First-principles data

compound; symmetry; method; surface formation energy [J/m2]
SrAl₂O₄(110) surface; Pnma; r2SCAN; 1.18